When the gas-phase abstraction reaction of GaF$_{3}$ with GeH$_{3}$ to give GaF$_{2}$ and GeH$_{3}$F is calculated with ωB97X-D3(BJ), the partial atomic charge (Hirshfeld) on Ga in product 1 is 0.60 e, the d(Ge–F) of the new bond in the second product is 1.75 Å, the Mayer bond order between the newly bonded Ge and F atoms in the second product is 0.92 and the charge on the germanium centre in the second product by Hirshfeld partitioning is 0.41 e.